CoRhSr2Si2 (space group P-4m2, tetragonal), Pb at the Si position (Pb_Si), doped with 12.5% lead; HSE06; electronic DOS in a window of about ±0.4 eV centered on the Fermi energy 0.399 states/eV per atom
BiSn3Rh4Sr2 (space group P-4m2, tetragonal), neutral Rh vacancy (V_Rh) (site 1 of 3), 30-site supercell; HSE06; electronic DOS in a window of about ±0.4 eV centered on the Fermi energy 0.413 states/eV per atom
CrCo7 (space group Fm-3m), neutral Co-on-Cr antisite, 32-atom cell; r²SCAN; electronic DOS in a window of about ±0.4 eV centered on the Fermi energy 0.856 states/eV per atom; spin polarization around the Fermi energy -26.81 %; total spin magnetic moment of the cell 53.85 Bohr magnetons; max. atomic spin moment m_s 1.907 Bohr magnetons
NiY2Mg (space group P4/mmm, tetragonal), neutral antisite Mg on the Ni sublattice (Mg_Ni), 32-site supercell; mBEEF; electronic DOS in a window of about ±0.4 eV centered on the Fermi energy 0.707 states/eV per atom
AlMo2N (space group P6_3/mmc, hexagonal), neutral antisite Al on the Mo sublattice (Al_Mo), 32-site supercell; PBEsol; electronic DOS in a window of about ±0.4 eV centered on the Fermi energy 0.627 states/eV per atom
Mo4Hf2CN5 (space group C2, monoclinic), neutral antisite C on the N sublattice (C_N) (site 2 of 3), 36-site supercell; PBEsol; electronic DOS in a window of about ±0.4 eV centered on the Fermi energy 0.334 states/eV per atom
Cu3Pd4As (space group I4/mmm, tetragonal); optB88-vdW; electronic DOS in a window of about ±0.4 eV centered on the Fermi energy 0.424 states/eV per atom
WNbTa6C4N4 (space group Fmm2, orthorhombic); N12; electronic DOS in a window of about ±0.4 eV centered on the Fermi energy 0.460 states/eV per atom